Relaxed structures from a DFT study of Zn on Ga's site at the P core of the 30° Shockley partial in GaP (F-43m)

They can include metastable forms and reference structures, such as a clean host or a free molecule. Learned potentials proposed many of the starting structures, and made any amorphous part.

The defect in the dipole's cell (Ga287P288Zn, charge +1), relaxed in r2SCAN:
576
Lattice="20.6184 -18.908 0.9328 19.5518 18.908 -0.8187 0 0 15.4207" pbc="T T T"
P 12.014 9.037 -0.344
Ga 27.619 9.836 -0.273
P 16.528 5.889 -0.177
Ga 25.429 6.684 -0.187
P 18.736 9.031 -0.158
P 25.409 9.035 -0.196
Ga 14.257 9.815 -0.23
P 14.284 12.188 -0.209
P 21.065 2.741 -0.06
Ga 16.576 3.528 -0.113
Ga 23.273 3.535 -0.08
P 23.218 5.89 -0.138
Ga 18.755 6.67 -0.142
Ga 20.962 9.814 -0.15
P 20.966 12.174 -0.12
Ga 16.527 12.966 -0.135
Ga 23.188 12.96 -0.144
P 16.588 15.332 -0.058
P 23.21 15.317 -0.073
Ga 18.834 16.132 -0.028
P 12.452 -0.455 0.123
Ga 14.593 0.373 0.062
Ga 21.177 0.384 0.057
Ga 25.826 -2.757 0.248
Ga 12.501 -2.785 0.289
P 28.167 -6.679 0.395
P 30.423 -3.464 0.406
Ga 10.316 -6.043 0.453
Ga 30.405 -5.862 0.488
P 10.351 -3.738 0.463
P 8.071 -6.736 0.573
Ga 5.865 -2.789 0.688
Ga 32.693 -2.741 0.802
P 5.89 -0.416 0.835
Ga 3.752 0.422 0.931
P 39.626 -0.406 1.046
Ga 37.427 0.403 1.095
P 32.901 -0.375 1.168
P 4.059 2.77 1.152
Ga 6.338 3.532 1.213
P 6.386 5.897 1.319
Ga 33.193 3.637 1.424
P 33.208 5.973 1.469
Ga 8.642 6.651 1.496
P 9.204 -0.607 1.631
P 10.981 2.682 1.609
P 30.974 2.917 1.626
Ga 28.751 6.741 1.618
P 28.745 9.08 1.635
Ga 10.893 9.842 1.559
Ga 13.204 3.513 1.72
P 13.158 5.882 1.654
P 26.555 5.912 1.733
Ga 15.393 6.668 1.734
P 15.382 9.035 1.712
Ga 24.295 9.816 1.74
P 17.719 2.743 1.839
Ga 26.592 3.558 1.792
P 19.88 5.887 1.795
Ga 22.099 6.673 1.789
P 22.076 9.03 1.775
Ga 17.617 9.816 1.765
P 17.634 12.18 1.795
P 24.293 12.17 1.766
Ga 19.866 12.967 1.817
P 24.399 2.748 1.852
Ga 19.937 3.529 1.855
P 19.915 15.329 1.893
Ga 22.145 16.129 1.88
P 15.659 -0.402 2.035
P 22.326 -0.405 1.988
P 28.924 -0.396 1.971
Ga 11.314 0.351 1.975
Ga 17.862 0.388 1.999
Ga 24.527 0.393 1.964
Ga 30.977 0.64 2.015
P 18.012 -16.139 2.105
Ga 20.243 -15.342 2.079
P 20.236 -3.544 2.112
Ga 15.777 -2.757 2.137
Ga 22.456 -2.763 2.119
P 20.3 -12.982 2.158
Ga 15.878 -12.167 2.213
Ga 22.536 -12.199 2.171
P 15.872 -9.818 2.24
P 22.553 -9.836 2.202
Ga 24.79 -9.059 2.248
Ga 18.095 -9.037 2.2
P 18.07 -6.683 2.186
P 24.781 -6.692 2.225
Ga 20.293 -5.901 2.174
P 13.577 -3.57 2.226
P 26.979 -3.539 2.214
Ga 13.617 -5.918 2.265
Ga 27.016 -5.909 2.297
Ga 9.192 -2.886 2.314
Ga 29.215 -2.745 2.271
P 29.278 -9.871 2.395
Ga 11.42 -9.063 2.37
P 11.406 -6.721 2.399
P 31.532 -6.679 2.448
Ga 6.957 -5.958 2.513
Ga 33.784 -5.929 2.642
P 6.974 -3.612 2.564
Ga 7.217 0.377 2.635
P 33.838 -3.557 2.716
Ga 36.105 -2.784 2.811
P 2.718 -0.41 2.861
Ga 0.527 0.404 2.907
P 36.324 -0.418 3.008
Ga 34.153 0.403 3.073
P 7.498 2.702 3.133
P 34.26 2.775 3.307
Ga 32.101 6.738 3.419
Ga 9.785 3.429 3.463
P 9.773 5.825 3.455
P 29.863 6.023 3.543
P 12.014 9.033 3.512
Ga 29.856 3.708 3.554
Ga 12.011 6.648 3.557
Ga 14.255 9.815 3.628
Ga 27.63 9.841 3.581
P 14.277 12.189 3.65
P 14.347 2.735 3.696
P 27.712 2.773 3.716
Ga 16.58 3.522 3.747
P 16.524 5.885 3.679
P 23.226 5.893 3.716
Ga 18.754 6.669 3.714
Ga 25.437 6.691 3.666
P 18.737 9.031 3.696
P 25.415 9.044 3.658
Ga 20.964 9.818 3.705
P 20.978 12.181 3.734
Ga 16.521 12.964 3.724
Ga 23.203 12.971 3.71
P 21.073 2.744 3.793
Ga 23.279 3.537 3.774
P 16.574 15.329 3.807
P 23.255 15.334 3.778
Ga 18.817 16.127 3.833
P 19.013 -0.403 3.919
P 25.614 -0.408 3.927
Ga 14.473 0.382 3.929
Ga 21.214 0.388 3.907
Ga 27.788 0.408 3.878
P 21.332 -16.138 4.002
Ga 23.577 -15.344 4.017
Ga 19.117 -2.759 4.032
P 12.231 -0.422 4.035
Ga 16.926 -15.333 4.052
P 16.968 -12.975 4.125
P 23.642 -12.983 4.103
Ga 19.195 -12.188 4.094
P 19.204 -9.829 4.125
Ga 21.433 -9.048 4.126
P 21.415 -6.688 4.11
Ga 16.958 -5.903 4.117
Ga 23.645 -5.912 4.138
P 23.591 -3.551 4.069
P 16.907 -3.549 4.059
Ga 12.445 -2.771 4.136
Ga 25.816 -2.764 4.107
Ga 25.889 -12.209 4.168
P 25.916 -9.839 4.189
Ga 14.765 -9.045 4.182
P 14.744 -6.698 4.176
P 28.168 -6.678 4.25
P 12.548 -9.836 4.265
Ga 28.159 -9.061 4.296
Ga 10.264 -5.895 4.316
Ga 30.409 -5.867 4.342
P 10.224 -3.512 4.332
P 30.434 -3.469 4.259
P 8.063 -6.718 4.428
Ga 5.938 -2.791 4.537
Ga 32.715 -2.766 4.641
P 6.178 -0.424 4.638
Ga 3.936 0.394 4.749
P 39.572 -0.41 4.922
Ga 30.966 0.638 4.949
P 33.015 -0.41 4.985
Ga 37.383 0.406 4.977
P 4.09 2.757 4.997
Ga 6.354 3.523 5.057
P 6.395 5.892 5.162
Ga 33.204 3.633 5.258
P 33.211 5.97 5.326
Ga 8.648 6.648 5.346
P 30.99 2.901 5.43
Ga 10.894 9.843 5.415
P 10.942 2.667 5.498
P 13.148 5.868 5.516
Ga 28.749 6.746 5.494
P 28.744 9.084 5.497
Ga 13.193 3.495 5.593
Ga 26.589 3.562 5.635
P 19.883 5.888 5.648
P 26.553 5.915 5.59
Ga 15.389 6.66 5.591
Ga 22.101 6.673 5.641
P 15.381 9.028 5.566
P 22.076 9.029 5.629
Ga 17.617 9.811 5.62
Ga 24.294 9.813 5.595
P 17.637 12.177 5.648
P 24.289 12.166 5.627
P 17.727 2.745 5.693
P 24.396 2.749 5.71
Ga 19.944 3.53 5.708
Ga 19.869 12.966 5.668
P 19.923 15.329 5.739
Ga 22.153 16.135 5.721
P 15.677 -0.407 5.83
P 29.028 -0.365 5.786
Ga 17.877 0.389 5.817
Ga 24.514 0.393 5.843
Ga 20.234 -15.338 5.939
P 22.317 -0.406 5.86
P 18.002 -16.137 5.966
P 20.296 -12.979 6.015
Ga 22.53 -12.191 6.029
P 18.071 -6.684 6.048
Ga 20.294 -5.903 6.033
P 13.58 -3.568 6.044
P 20.237 -3.545 5.974
Ga 15.783 -2.763 5.974
Ga 22.456 -2.764 5.979
Ga 11.183 0.357 6.035
Ga 15.88 -12.169 6.069
P 15.874 -9.82 6.101
P 22.552 -9.83 6.058
Ga 24.79 -9.054 6.105
Ga 18.097 -9.039 6.059
P 24.785 -6.686 6.08
Ga 13.622 -5.921 6.102
P 26.991 -3.528 6.066
Ga 29.228 -2.72 6.113
P 29.28 -9.874 6.246
Ga 11.421 -9.067 6.193
P 11.41 -6.725 6.192
Ga 27.022 -5.9 6.151
P 31.53 -6.678 6.305
Ga 6.952 -5.968 6.381
Ga 9.163 -2.886 6.381
Ga 33.78 -5.922 6.503
P 6.952 -3.624 6.458
P 33.825 -3.547 6.587
Ga 36.09 -2.773 6.674
P 2.758 -0.402 6.65
Ga 0.558 0.404 6.716
Ga 7.085 0.404 6.688
P 36.252 -0.402 6.889
Ga 34.06 0.448 6.977
P 7.465 2.734 7.011
P 9.16 -0.597 7.064
P 34.24 2.799 7.172
P 9.766 5.84 7.314
Ga 32.095 6.747 7.273
Ga 9.767 3.451 7.352
Ga 29.872 3.618 7.396
P 29.878 5.965 7.393
Ga 12.009 6.653 7.416
P 12.015 9.036 7.366
Ga 27.62 9.836 7.438
P 16.531 5.893 7.535
Ga 25.43 6.685 7.523
P 25.41 9.036 7.514
Ga 14.258 9.815 7.481
P 14.284 12.187 7.501
P 14.373 2.737 7.554
P 27.705 2.782 7.567
Ga 16.594 3.534 7.601
Ga 23.275 3.536 7.631
P 23.219 5.891 7.572
Ga 18.759 6.673 7.569
P 18.738 9.033 7.552
Ga 20.964 9.816 7.561
P 20.968 12.176 7.59
Ga 16.527 12.965 7.576
Ga 23.19 12.961 7.567
P 23.213 15.32 7.636
Ga 27.872 0.44 7.692
P 21.067 2.742 7.651
P 16.588 15.331 7.653
Ga 18.834 16.132 7.683
P 21.342 -16.139 7.848
P 12.474 -0.444 7.839
P 18.975 -0.4 7.778
P 25.676 -0.398 7.769
Ga 14.63 0.39 7.764
Ga 21.183 0.385 7.767
Ga 16.919 -15.332 7.912
Ga 23.587 -15.346 7.862
P 23.646 -12.985 7.95
P 16.89 -3.543 7.915
P 23.6 -3.545 7.924
Ga 19.104 -2.757 7.887
P 16.967 -12.974 7.983
Ga 19.194 -12.188 7.952
Ga 25.894 -12.218 8.018
P 19.207 -9.829 7.982
P 25.917 -9.845 8.042
Ga 14.755 -9.04 8.036
Ga 21.435 -9.047 7.983
P 14.729 -6.689 8.031
P 21.42 -6.686 7.967
Ga 16.947 -5.899 7.973
Ga 23.65 -5.908 7.993
Ga 12.501 -2.806 7.989
Ga 25.827 -2.757 7.959
P 12.529 -9.814 8.122
Ga 28.159 -9.062 8.148
P 28.166 -6.678 8.104
P 30.423 -3.463 8.116
Ga 10.32 -6.05 8.164
Ga 30.405 -5.862 8.198
P 10.35 -3.74 8.174
P 8.072 -6.735 8.284
Ga 5.869 -2.789 8.402
Ga 32.693 -2.741 8.513
P 5.911 -0.413 8.54
Ga 3.763 0.422 8.637
P 39.626 -0.406 8.757
Ga 37.427 0.403 8.806
P 32.9 -0.375 8.879
P 4.063 2.771 8.861
Ga 6.34 3.534 8.934
P 6.387 5.9 9.028
Ga 33.193 3.637 9.135
P 33.208 5.973 9.18
Ga 8.643 6.657 9.208
P 9.226 -0.599 9.328
P 10.984 2.688 9.335
P 30.974 2.917 9.337
Ga 28.752 6.742 9.329
P 28.745 9.082 9.346
Ga 10.894 9.844 9.27
Ga 13.21 3.518 9.445
P 13.16 5.886 9.368
P 26.556 5.913 9.443
Ga 15.395 6.671 9.448
P 15.384 9.037 9.422
Ga 26.593 3.559 9.503
P 19.882 5.889 9.506
Ga 22.101 6.675 9.5
P 22.078 9.032 9.485
Ga 17.619 9.817 9.476
Ga 24.297 9.818 9.451
P 17.635 12.182 9.505
P 24.296 12.172 9.477
Ga 19.867 12.968 9.527
P 17.723 2.746 9.554
P 24.399 2.749 9.563
Ga 19.941 3.53 9.567
P 19.917 15.33 9.603
Ga 22.147 16.13 9.591
P 15.662 -0.399 9.743
P 22.325 -0.405 9.7
P 28.924 -0.396 9.682
Ga 11.335 0.358 9.714
Ga 17.864 0.39 9.705
Ga 24.527 0.393 9.675
Ga 30.977 0.64 9.727
P 18.012 -16.139 9.816
Ga 20.243 -15.341 9.79
P 20.236 -3.543 9.824
Ga 15.778 -2.755 9.843
Ga 22.456 -2.762 9.83
P 20.3 -12.982 9.869
Ga 15.878 -12.167 9.925
Ga 22.535 -12.199 9.883
P 22.553 -9.836 9.913
Ga 18.096 -9.037 9.911
P 18.071 -6.682 9.898
P 24.781 -6.692 9.936
Ga 20.293 -5.901 9.885
P 13.577 -3.565 9.932
P 26.979 -3.539 9.925
P 15.873 -9.818 9.952
Ga 24.79 -9.059 9.959
Ga 13.617 -5.915 9.97
Ga 27.016 -5.909 10.007
Ga 9.199 -2.881 10.031
Ga 29.215 -2.745 9.981
P 29.278 -9.867 10.101
Ga 11.42 -9.059 10.082
P 11.406 -6.716 10.114
P 31.532 -6.677 10.157
Ga 6.96 -5.955 10.226
P 6.979 -3.607 10.275
Ga 7.226 0.392 10.348
Ga 33.784 -5.928 10.352
P 33.838 -3.557 10.426
Ga 36.105 -2.784 10.521
P 2.728 -0.409 10.568
Ga 0.533 0.404 10.615
P 36.323 -0.418 10.718
Ga 34.153 0.404 10.783
P 7.512 2.712 10.844
P 34.26 2.775 11.018
Ga 32.101 6.74 11.129
Ga 9.805 3.449 11.208
P 9.772 5.841 11.158
P 12.015 9.039 11.222
Ga 29.856 3.708 11.265
P 29.863 6.024 11.253
Ga 12.011 6.655 11.272
Ga 14.256 9.819 11.339
Ga 27.631 9.845 11.291
P 14.347 2.736 11.413
P 27.712 2.773 11.427
P 16.525 5.887 11.391
P 23.226 5.894 11.427
Ga 18.754 6.67 11.425
Ga 25.437 6.693 11.377
P 18.738 9.033 11.407
P 25.416 9.046 11.369
Ga 20.965 9.819 11.415
P 14.279 12.192 11.36
P 20.979 12.182 11.444
Ga 16.522 12.965 11.435
Ga 23.204 12.972 11.421
P 21.073 2.744 11.505
Ga 16.574 3.523 11.46
Ga 23.279 3.537 11.485
P 16.575 15.33 11.517
P 23.257 15.335 11.488
Ga 18.818 16.128 11.543
P 19.007 -0.401 11.631
P 25.614 -0.408 11.638
Ga 14.453 0.376 11.632
Ga 21.209 0.388 11.618
Ga 27.787 0.408 11.589
P 21.334 -16.138 11.712
Ga 23.579 -15.345 11.728
Ga 19.112 -2.757 11.742
P 12.236 -0.403 11.749
Ga 16.926 -15.332 11.762
P 16.968 -12.974 11.836
P 23.644 -12.983 11.813
Ga 19.195 -12.188 11.805
P 19.204 -9.829 11.836
Ga 21.433 -9.048 11.837
P 21.414 -6.688 11.822
Ga 16.955 -5.899 11.827
Ga 23.645 -5.912 11.849
P 23.591 -3.551 11.78
P 16.902 -3.545 11.77
Ga 25.816 -2.764 11.818
Ga 12.446 -2.735 11.837
Ga 25.891 -12.21 11.881
P 25.917 -9.84 11.899
Ga 14.764 -9.039 11.892
P 14.74 -6.691 11.885
P 12.548 -9.834 11.976
Ga 28.16 -9.061 12.005
P 28.168 -6.677 11.96
Ga 10.262 -5.875 12.03
P 30.434 -3.469 11.97
P 8.065 -6.714 12.14
Ga 30.409 -5.867 12.053
P 10.226 -3.492 12.053
Ga 5.941 -2.788 12.251
P 6.187 -0.423 12.35
Ga 32.716 -2.766 12.351
Ga 3.945 0.394 12.459
P 39.575 -0.41 12.629
P 33.015 -0.41 12.695
Ga 37.385 0.406 12.686
Ga 30.966 0.638 12.659
P 4.091 2.757 12.706
Ga 6.358 3.517 12.772
P 6.398 5.89 12.872
Ga 33.204 3.634 12.968
P 33.211 5.971 13.035
P 30.99 2.902 13.14
Ga 8.651 6.651 13.056
Ga 10.894 9.845 13.125
P 10.93 2.66 13.185
P 13.151 5.872 13.224
Ga 28.749 6.748 13.204
P 28.744 9.085 13.207
Ga 13.151 3.494 13.295
Ga 26.588 3.562 13.346
P 26.553 5.915 13.3
Ga 15.386 6.663 13.302
P 15.382 9.032 13.276
P 22.075 9.028 13.34
Ga 17.617 9.813 13.33
Ga 24.293 9.813 13.306
P 24.288 12.164 13.337
P 17.723 2.744 13.404
P 24.396 2.749 13.421
Ga 19.939 3.529 13.419
P 19.881 5.887 13.359
Ga 22.1 6.672 13.352
P 17.638 12.178 13.358
Ga 19.87 12.967 13.378
P 19.923 15.33 13.449
Ga 22.154 16.135 13.432
P 15.663 -0.403 13.543
P 29.029 -0.365 13.497
Ga 17.862 0.388 13.529
Ga 20.235 -15.338 13.649
P 22.314 -0.406 13.571
Ga 24.512 0.393 13.554
P 18.003 -16.137 13.676
P 20.297 -12.979 13.725
Ga 22.531 -12.192 13.739
Ga 20.291 -5.902 13.743
P 20.233 -3.544 13.684
Ga 15.771 -2.756 13.684
Ga 22.453 -2.763 13.689
Zn 11.164 0.361 13.739
Ga 15.879 -12.166 13.779
P 15.873 -9.817 13.811
P 22.553 -9.83 13.768
Ga 24.792 -9.054 13.816
Ga 18.095 -9.036 13.769
P 18.068 -6.681 13.758
P 24.785 -6.687 13.791
Ga 13.617 -5.907 13.811
P 13.569 -3.558 13.752
P 26.991 -3.529 13.777
Ga 29.228 -2.72 13.824
Ga 11.419 -9.061 13.903
P 11.408 -6.72 13.902
Ga 27.022 -5.902 13.862
P 29.28 -9.871 13.956
P 31.531 -6.676 14.016
Ga 6.95 -5.966 14.091
Ga 9.154 -2.848 14.11
Ga 33.78 -5.921 14.214
P 6.952 -3.626 14.169
P 33.826 -3.546 14.297
Ga 36.091 -2.772 14.384
P 2.758 -0.402 14.358
Ga 0.559 0.404 14.424
Ga 7.093 0.383 14.415
P 36.253 -0.402 14.598
Ga 34.061 0.448 14.687
P 7.462 2.725 14.721
P 9.164 -0.578 14.798
P 34.24 2.8 14.882
Ga 9.77 3.45 15.021
P 9.763 5.842 15.026
Ga 32.094 6.747 14.983
Ga 29.872 3.618 15.106
P 29.878 5.965 15.102
Ga 12.006 6.653 15.121
P 14.358 2.727 15.252
P 27.705 2.782 15.277
Ga 27.871 0.44 15.402
P 18.968 -0.4 15.489
P 25.676 -0.398 15.479
P 21.342 -16.139 15.558
Ga 16.919 -15.331 15.622
Ga 23.588 -15.347 15.571
P 16.885 -3.541 15.625
P 23.6 -3.545 15.634
Ga 19.099 -2.756 15.597
P 16.967 -12.974 15.692
P 23.647 -12.985 15.66
Ga 19.195 -12.188 15.662
Ga 25.896 -12.219 15.727
P 19.206 -9.829 15.691
Ga 14.753 -9.036 15.746
Ga 21.435 -9.047 15.693
P 14.725 -6.684 15.74
P 21.419 -6.686 15.676
Ga 16.944 -5.896 15.683
Ga 23.649 -5.908 15.703
P 12.529 -9.813 15.83
P 25.918 -9.846 15.752
Ga 28.161 -9.064 15.86
